Simulation summary

rhombohedral platinum in R3̄m by r²SCAN -> platinum 5d density of states at the Fermi energy per eV per platinum atom 1.60
cubic HfCoRhZn in F4̄3m by r²SCAN -> hafnium 5d density of states at the Fermi energy per eV per hafnium atom 0.32, cobalt 3d density of states at the Fermi energy per eV per cobalt atom 0.24, rhodium 4d density of states at the Fermi energy per eV per rhodium atom 0.18, zinc 3d density of states at the Fermi energy per eV per zinc atom 0.008
monoclinic YCm₅N₆ in C2/m by r²SCAN -> yttrium 4d density of states at the Fermi energy per eV per yttrium atom 0.055, Cm-6d N(E_F) in states per eV per Cm atom 0.057, Cm-5f N(E_F) in states per eV per Cm atom 0.036, nitrogen 2p density of states at the Fermi energy per eV per nitrogen atom 0.074
CuAg8Ga2 in C2/m by r²SCAN -> copper 3d density of states at the Fermi energy per eV per copper atom 0.080, silver 4d density of states at the Fermi energy per eV per silver atom 0.048, gallium 4s density of states at the Fermi energy per eV per gallium atom 0.10, gallium 4p density of states at the Fermi energy per eV per gallium atom 0.50
tetragonal La₂Co₃PtAs₄ in P4̄m2 by r²SCAN -> lanthanum 5d density of states at the Fermi energy per eV per lanthanum atom 0.36, lanthanum 4f density of states at the Fermi energy per eV per lanthanum atom 0.081, cobalt 3d density of states at the Fermi energy per eV per cobalt atom 0.52, platinum 5d density of states at the Fermi energy per eV per platinum atom 0.20, arsenic 4s density of states at the Fermi energy per eV per arsenic atom 0.026, arsenic 4p density of states at the Fermi energy per eV per arsenic atom 0.18
cubic TiFe₂Ir in F4̄3m by r²SCAN -> titanium 3d density of states at the Fermi energy per eV per titanium atom 0.27, iron 3d density of states at the Fermi energy per eV per iron atom 0.29, iridium 5d density of states at the Fermi energy per eV per iridium atom 0.18
tetragonal Sr₂MgAg₃Sb₄ in P4̄m2 by r²SCAN+rVV10 -> strontium 4d density of states at the Fermi energy per eV per strontium atom 0.081, silver 4d density of states at the Fermi energy per eV per silver atom 0.028, antimony 5s density of states at the Fermi energy per eV per antimony atom 0.022, antimony 5p density of states at the Fermi energy per eV per antimony atom 0.18
monoclinic AgSn₂Sb₃ in Cc by r²SCAN+rVV10 -> silver 4d density of states at the Fermi energy per eV per silver atom 0.018, tin 5s density of states at the Fermi energy per eV per tin atom 0.015, tin 5p density of states at the Fermi energy per eV per tin atom 0.019, antimony 5s density of states at the Fermi energy per eV per antimony atom 0.006, antimony 5p density of states at the Fermi energy per eV per antimony atom 0.067
monoclinic Ca₃Au₈Si₃ in C2/m by r²SCAN -> calcium 3d density of states at the Fermi energy per eV per calcium atom 0.33, gold 5d density of states at the Fermi energy per eV per gold atom 0.10, silicon 3p density of states at the Fermi energy per eV per silicon atom 0.53
orthorhombic La₆InGa₅ in Immm by r²SCAN -> lanthanum 5d density of states at the Fermi energy per eV per lanthanum atom 0.52, lanthanum 4f density of states at the Fermi energy per eV per lanthanum atom 0.062, indium 5s density of states at the Fermi energy per eV per indium atom 0.034, indium 5p density of states at the Fermi energy per eV per indium atom 0.20, gallium 4s density of states at the Fermi energy per eV per gallium atom 0.031, gallium 4p density of states at the Fermi energy per eV per gallium atom 0.24
orthorhombic MnGaB in Cmmm by r²SCAN -> manganese 3d density of states at the Fermi energy per eV per manganese atom 0.49, gallium 4s density of states at the Fermi energy per eV per gallium atom 0.016, gallium 4p density of states at the Fermi energy per eV per gallium atom 0.15, boron 2p density of states at the Fermi energy per eV per boron atom 0.11
orthorhombic chromium ditelluride in Cmce by r²SCAN+rVV10 -> chromium 3d density of states at the Fermi energy per eV per chromium atom 0.34, tellurium 5s density of states at the Fermi energy per eV per tellurium atom 0.013, tellurium 5p density of states at the Fermi energy per eV per tellurium atom 0.46
trigonal MoPd₂Au₂ in P3̄m1 by r²SCAN -> molybdenum 4d density of states at the Fermi energy per eV per molybdenum atom 1.77, palladium 4d density of states at the Fermi energy per eV per palladium atom 0.80, gold 5d density of states at the Fermi energy per eV per gold atom 0.11
monoclinic CoInTaS₃ in P2₁/m by r²SCAN -> cobalt 3d density of states at the Fermi energy per eV per cobalt atom 0.40, indium 5s density of states at the Fermi energy per eV per indium atom 0.014, indium 5p density of states at the Fermi energy per eV per indium atom 0.071, tantalum 5d density of states at the Fermi energy per eV per tantalum atom 0.46, sulfur 3p density of states at the Fermi energy per eV per sulfur atom 0.055
monoclinic Hf₂Cr₂Si₂C in C2/m by r²SCAN -> hafnium 5d density of states at the Fermi energy per eV per hafnium atom 0.64, chromium 3d density of states at the Fermi energy per eV per chromium atom 1.12, silicon 3p density of states at the Fermi energy per eV per silicon atom 0.14, carbon 2p density of states at the Fermi energy per eV per carbon atom 0.090
triclinic Ta₄Nb₇ in P1̄ by r²SCAN -> tantalum 5d density of states at the Fermi energy per eV per tantalum atom 1.16, niobium 4d density of states at the Fermi energy per eV per niobium atom 1.12
monoclinic Pt₄Ag₇ in Cm by r²SCAN -> platinum 5d density of states at the Fermi energy per eV per platinum atom 0.64, silver 4d density of states at the Fermi energy per eV per silver atom 0.055
tetragonal Sr₂Pd₃AgZn₄ in P4̄m2 by r²SCAN -> strontium 4d density of states at the Fermi energy per eV per strontium atom 0.48, palladium 4d density of states at the Fermi energy per eV per palladium atom 0.15, silver 4d density of states at the Fermi energy per eV per silver atom 0.043, zinc 3d density of states at the Fermi energy per eV per zinc atom 0.007
Ti4SnC3 in P63/mmc by r²SCAN -> titanium 3d density of states at the Fermi energy per eV per titanium atom 0.56, tin 5s density of states at the Fermi energy per eV per tin atom 0.012, tin 5p density of states at the Fermi energy per eV per tin atom 0.11, carbon 2p density of states at the Fermi energy per eV per carbon atom 0.050
Pd2Cu2Zn3 in C2/m by r²SCAN -> palladium 4d density of states at the Fermi energy per eV per palladium atom 0.15, copper 3d density of states at the Fermi energy per eV per copper atom 0.079, zinc 3d density of states at the Fermi energy per eV per zinc atom 0.008
trigonal CaLaZn₂Si₂ in P3̄m1 by r²SCAN -> calcium 3d density of states at the Fermi energy per eV per calcium atom 0.42, lanthanum 5d density of states at the Fermi energy per eV per lanthanum atom 1.19, lanthanum 4f density of states at the Fermi energy per eV per lanthanum atom 0.070, zinc 3d density of states at the Fermi energy per eV per zinc atom 0.008, silicon 3p density of states at the Fermi energy per eV per silicon atom 0.14
hexagonal VRu₃ in P6₃/mmc by r²SCAN -> vanadium 3d density of states at the Fermi energy per eV per vanadium atom 1.43, ruthenium 4d density of states at the Fermi energy per eV per ruthenium atom 1.04
tetragonal Hf₂PdH₂ in I4/mmm by r²SCAN -> hafnium 5d density of states at the Fermi energy per eV per hafnium atom 1.34, palladium 4d density of states at the Fermi energy per eV per palladium atom 0.41, hydrogen 1s density of states at the Fermi energy per eV per hydrogen atom 0.043
tetragonal HfWAl₆ in P4/mmm by r²SCAN -> hafnium 5d density of states at the Fermi energy per eV per hafnium atom 0.77, tungsten 5d density of states at the Fermi energy per eV per tungsten atom 0.76, aluminum 3p density of states at the Fermi energy per eV per aluminum atom 0.12
tetragonal SrLa₄Pt₄ in I4/m by r²SCAN -> strontium 4d density of states at the Fermi energy per eV per strontium atom 0.48, lanthanum 5d density of states at the Fermi energy per eV per lanthanum atom 0.75, lanthanum 4f density of states at the Fermi energy per eV per lanthanum atom 0.097, platinum 5d density of states at the Fermi energy per eV per platinum atom 0.064
orthorhombic La₆AgGa₅ in Immm by r²SCAN -> lanthanum 5d density of states at the Fermi energy per eV per lanthanum atom 1.03, lanthanum 4f density of states at the Fermi energy per eV per lanthanum atom 0.10, silver 4d density of states at the Fermi energy per eV per silver atom 0.14, gallium 4s density of states at the Fermi energy per eV per gallium atom 0.032, gallium 4p density of states at the Fermi energy per eV per gallium atom 0.55
DyRu2Ge2 in I4/mmm by r²SCAN -> dysprosium 5d density of states at the Fermi energy per eV per dysprosium atom 0.49, ruthenium 4d density of states at the Fermi energy per eV per ruthenium atom 0.57, germanium 4s density of states at the Fermi energy per eV per germanium atom 0.029, germanium 4p density of states at the Fermi energy per eV per germanium atom 0.16
hexagonal Zr₅TiGa₃ in P6₃/mcm by r²SCAN -> zirconium 4d density of states at the Fermi energy per eV per zirconium atom 0.98, titanium 3d density of states at the Fermi energy per eV per titanium atom 0.67, gallium 4s density of states at the Fermi energy per eV per gallium atom 0.020, gallium 4p density of states at the Fermi energy per eV per gallium atom 0.19
rhombohedral K₃CePu₃Se₈ in R3̄m by r²SCAN+rVV10 -> cerium 5d density of states at the Fermi energy per eV per cerium atom 0.006, cerium 4f density of states at the Fermi energy per eV per cerium atom 5.29, plutonium 6d density of states at the Fermi energy per eV per plutonium atom 0.033, plutonium 5f density of states at the Fermi energy per eV per plutonium atom 2.58, selenium 4p density of states at the Fermi energy per eV per selenium atom 0.038
rhombohedral Sc₄RuRh₂ in R3̄m by r²SCAN -> scandium 3d density of states at the Fermi energy per eV per scandium atom 0.66, ruthenium 4d density of states at the Fermi energy per eV per ruthenium atom 0.26, rhodium 4d density of states at the Fermi energy per eV per rhodium atom 0.095
monoclinic Fe₅Te₄ in C2/m by r²SCAN -> iron 3d density of states at the Fermi energy per eV per iron atom 0.36, tellurium 5s density of states at the Fermi energy per eV per tellurium atom 0.007, tellurium 5p density of states at the Fermi energy per eV per tellurium atom 0.35
trigonal CaTi₈S₁₆ in P3̄m1 by r²SCAN+rVV10 -> calcium 3d density of states at the Fermi energy per eV per calcium atom 0.073, titanium 3d density of states at the Fermi energy per eV per titanium atom 1.05, sulfur 3p density of states at the Fermi energy per eV per sulfur atom 0.11